Simulation summary

formula & method & remark & standard deviation over samples of the activation energy of the defect's diffusivity (charge +1, 100 to 400 °C) [eV] \\
\hline
H interstitial in 2:1:2 (In:Ga:Zn) amorphous In-Ga-Zn oxide & HSE06 (relaxed in HSE06) + transition-state theory with r²SCAN prefactors & a learned potential made the glass; the activation energy is too high, to judge by measurements & 0.16 \\
interstitial H in amorphous In-Ga-Sn oxide (In:Ga:Sn = 4:1:1) & HSE06 (relaxed in HSE06) + transition-state theory with r²SCAN prefactors & a learned potential made the glass; the activation energy is too high, to judge by measurements on In-Ga-Zn oxides & 0.16 \\